Simulation summary

Crystal, Symmetry, Method, Remark, E_f [eV/atom], observed
CrB-type VB, Cmcm, LDA, doubtful: it includes the strain energy of another functional's geometry, -0.9, formation enthalpy = -138.49 kJ/mol (298 K)